DFT results

Na4Br3Cl (P4/mmm), neutral Xe interstitial, under +1% of biaxial strain in the (001) plane, 32-atom cell, from the pure elements by PET-OMat-S (machine-learned potential) -> ΔE_f 3.06 eV
B20 nickel monosilicide (P2₁3), neutral Ni vacancy (V_Ni), 32-atom supercell, Si-rich conditions by SevenNet-l3i5 (machine-learned potential) -> ΔE_f -0.02 eV
tetragonal BTO, neutral O vacancy (V_O) (next to 1 Ti), vs. pure elements, 30 atoms/cell by DFT-PBE -> ΔE_f 5.43 eV
rock-salt VC (Fm-3m), neutral H interstitial, 32-atom cell, V-rich by SevenNet-l3i5 (machine-learned potential) -> ΔE_f 1.08 eV
SnGe₃Si₈ (P3m1), neutral Ge vacancy (V_Ge) (site 3 of 3), vs. pure elements, 36 atoms/cell by MACE-MPA-0 (machine-learned potential) -> ΔE_f 2.69 eV
BiSb₃STe₅ (Cm), neutral Te vacancy (V_Te) (site 3 of 5), vs. pure elements, 30 atoms/cell by r²SCAN+D4 (remark: doubtful: it includes the strain energy of another functional's geometry) -> ΔE_f 1.32 eV
Pt₂SnS₃Se₃, neutral Se vacancy (V_Se) (site 3 of 3) in a sheet, vs. pure elements, 27 atoms/cell by DFT-r2SCAN -> ΔE_f 2.09 eV
ordered In₀.₅Ga₀.₅P₀.₅As₀.₅ (P3m1), neutral Ga-on-In antisite (Ga_In), vs. pure elements, 36 atoms/cell by RPBE (remark: doubtful: it includes the strain energy of another functional's geometry) -> ΔE_f -0.69 eV
Bi3SbSe2Te4, neutral Te-on-Bi antisite (site 2 of 3) in a sheet, 20-atom cell, from the pure elements by PBE+D3(BJ) (remark: doubtful: it includes the strain energy of another functional's geometry) -> ΔE_f 1.56 eV
ordered Sn₀.₅Ge₂.₅N₄ (Pm), neutral Cu interstitial defect (Cuᵢ), vs. pure elements, 28 atoms/cell by WC (remark: doubtful: it includes the strain energy of another functional's geometry) -> ΔE_f 2.07 eV
SD-Li₂PNO₂, neutral N interstitial (Nᵢ), vs. pure elements, 48 atoms/cell by DFT-PBEsol -> ΔE_f 4.11 eV
W3MoSSe7 (P3m1), neutral S-on-Se antisite (site 7 of 7), 36-atom cell, from the pure elements by PBE+D3(BJ) -> ΔE_f -0.50 eV
GeSi3C3Sn (P3m1), neutral C vacancy (next to 3 Si and 1 Sn), 32-atom cell, from the pure elements by DFT-PBE (remark: doubtful) -> ΔE_f 1.16 eV
β-potassium bismuth sulfide, neutral S vacancy (V_S), vs. pure elements, 28 atoms/cell by DFT-r2SCAN -> ΔE_f 2.46 eV
ordered WS₀.₇₅Se₁.₂₅ (P3m1), neutral W vacancy (V_W) (site 2 of 4), vs. pure elements, 36 atoms/cell by MACE-MPA-0+D3(BJ) (machine-learned potential) -> ΔE_f 3.62 eV
PdPtTe₂Se₂ (P3m1), neutral Pd interstitial (Pdᵢ), vs. pure elements, 36 atoms/cell by PET-OMat-S (machine-learned potential) -> ΔE_f 0.06 eV